Calculated properties

compound, space group, system, theory, remark, result
the gas-phase ion-pair formation e⁻ + HfCp(OH) → Hf(OH)⁺ + Cp⁻ + e⁻, -, -, ωB97M-V//ωB97X-D3(BJ), not checked against measurements; spin-contaminated, thermochemical threshold energy at 0 K 8.95 eV
clean RuAl(110), -, "O atom (bonded to C; one of 2 alike) of intact adsorbed Cr(CO)6, adsorbate coverage of 1.00 per nm²", RPBE ΔSCF on r2SCAN+rVV10 geometries, "its lab check passed, but had no case like this; at best metastable, as a reacted form is lower; a charge-transfer final state, so the main line may lie higher", "core-level O 1s binding energy (from the Fermi level, calibrated to one measured line) 531.98 eV"
InGaZnO4 quenched into the amorphous state at 3 K ps⁻¹, -, "O atom (bonded to 1 In, 1 Ga and 1 Zn; 3.34 Å from the defect) at interstitial H (charge +1; as a hydroxyl; nearest metals Ga at 2.3 Å, Ga at 2.6 Å, In at 2.8 Å, In at 3.1 Å and In at 3.1 Å)", LAK on r2SCAN geometries, such values missed their lab check; a learned potential made the glass, quadrupole coupling C_Q of ¹⁷O 5.14 MHz
H-covered diamond(001)-2×1, -, "reaction H(g) + H* → H2(g) (abstraction by a radical) at a surface C atom, 1.01 nm² cell", rev-vdW-DF2//r2SCAN+rVV10, r2SCAN+rVV10 missed its lab check on barriers, "activation barrier (from the adsorbed state) 0.10 eV; transition-state energy (relative to the separated reactants) -0.01 eV; reverse barrier (from the adsorbed products) 0.18 eV; overall barrier (largest rise from any state to a later one, desorption included) 0.10 eV"
"Mo_2 on F-terminated TiN(111), F filling every site of the next N layer", -, without surface reaction, r2SCAN+rVV10, this method missed its lab check; rests on an intact structure that is metastable against reacting with the surface; an idealized termination, energy of the heaped or upright form less the flat-lying form 0.06 eV
gas-phase dissociation CF3CH=CHCF3 → CF3CHCH + CF3, -, "parent molecule: (E)-1,1,1,4,4,4-hexafluoro-2-butene", CCSD(T)//ωB97X-D3(BJ), not checked against measurements, bond dissociation energy at 0 K 4.67 eV
gaseous Ti(C5Me5)(C7H15N2)(Me)2 (C7H15N2 has SMILES CCN=C[N-]C(C)(C)C), -, "from the crystal with space group P21/c, 4 formula units per primitive cell, hypothetical packing copied from the Zr analogue, an ordered model of a disordered crystal", rev-vdW-DF2, -, dipole moment 2.09 D; mean Ti-N bond length 2.178 Å; mean Ti-C bond length 2.325 Å
gas-phase negative ion formation via e⁻ + GeCl(OH)3 → Ge(OH)3 + Cl⁻, -, -, B2GP-PLYP-D3(BJ)//ωB97X-D3(BJ), not checked against measurements, thermochemical threshold energy at 0 K 0.58 eV
diamond cubic Si, "Fd-3m, #227", "complex formed by In at a substitutional site and In at a substitutional site (In_{Si}–In_{Si}), charge -1, spin 1/2, about D3d symmetry, nucleus: Si with 3 Si at 2.33 to 2.34 Å and 1 In at 2.51 Å, 2.51 Å from the atom with the most spin, mean of 6 alike", PBEsol on HSE06 geometries, the isotropic part lacks core polarization, isotropic ²⁹Si hyperfine coupling a -1.09 MHz; axial ²⁹Si hyperfine coupling b (A∥ = a + 2b) -2.99 MHz
"one V atom on free-standing monolayer 1H-MoSe2 with two Se vacancies, one in each face and as close as they can be", -, "where it lands, in a periodic sheet of 79 atoms", HSE06+rVV10 on r2SCAN+rVV10 geometries, -, highest filled level relative to the vacuum (on the atom's side) -5.51 eV; lowest empty level relative to the vacuum (on the atom's side) -3.98 eV
gas-phase ion-pair formation e⁻ + TeMe(SH) → TeMe⁺ + SH⁻ + e⁻, -, -, B2GP-PLYP-D3(BJ)//ωB97X-D3(BJ), not checked against measurements, thermochemical threshold energy at 0 K 8.28 eV
gas-phase ion-pair formation e⁻ + TaCl5(py) → TaCl5⁻ + pyridine⁺ + e⁻, -, py: pyridine, ωB97M-V//ωB97X-D3(BJ), not checked against measurements, thermochemical threshold energy at 0 K 7.69 eV
gas-phase electron-impact dissociative ionization InH2Br + e⁻ → H⁺ + InHBr + 2e⁻, -, -, r2SCAN-D4//ωB97X-D3(BJ), not checked against measurements, thermochemical threshold energy at 0 K 16.38 eV
Mo, "Im-3m, #229", "freestanding 1.64-nm-diameter nanowire oriented along the [111] direction, 37-atom repeat unit, axial transport at 300 K", r²SCAN, not checked against measurements; the k-mesh may miscount a channel, ballistic conductance 35.9 G₀; ballistic conductance per cross-sectional area 1.31 ×10¹⁵ S/m²; ratio to the bulk's ballistic conductance per area 1.09; ratio to the bulk's conductivity (at the same constant relaxation time) 0.758
Heusler CuAuZn2, Fm-3m, r2SCAN structure, PBEsol + Boltzmann transport with a constant mean free path, the same calculation in r2SCAN missed its lab check; the lattice has imaginary phonons at 295 K in one or more functionals, apparent carrier density from the size of the mean Hall coefficient at 295 K 12.8 ×10²² cm⁻³; Hall mobility at 295 K per nm of mean free path 0.607 cm²/(V s)
vapor-phase oxidative addition (OA) step Co(CO)2(NO) + CH4 → CoH(CH3)(CO)2(NO), -, -, r2SCAN-D4//ωB97X-D3(BJ), "the same calculation in ωB97M-V missed its lab check on transition metals' reaction enthalpies; spin-contaminated; a species has a lower, rearranged form; the path may end in a higher isomer of the product", reaction enthalpy at 298 K 48.1 kJ/mol